Computed values

Formula	Space group	Case	Theory	Remark	Surface energy per unit area [J m⁻²]
Zr15FePb16O48	P1	(0 1 0)-oriented surface	DFT-r2SCAN	perhaps lowered by a distortion	0.86
Ba6Al2O10	I4/m	(1 1 2)-oriented surface	r2SCAN+rVV10	-	0.75
beta-HgS	F-43m	(110) surface	DFT-r2SCAN	-	0.24
CdSnO3	Pnma	(121) surface	DFT-r2SCAN	-	1.37